DFT (r2SCAN) run on rhombohedral lanthanum aluminum oxide, complex formed by an O vacancy and a substitutional Si impurity at the Al site finished: lowest energy found relative to the nearest-neighbour configuration for defects 4.14 Å apart in charge state +3 = 0.19 eV, lowest energy found relative to the nearest-neighbour configuration for defects 4.34 Å apart in charge state +3 = 0.20 eV, lowest energy found relative to the nearest-neighbour configuration for defects 4.35 Å apart in charge state +3 = 0.19 eV
DFT (r2SCAN) run on alpha-gallium(III) nitride, complex formed by a substitutional Zn impurity at the Ga site and a substitutional Ca impurity at the Ga site finished: lowest energy found relative to the nearest-neighbour configuration for defects 4.5 Å apart in charge state -2 = -0.20 eV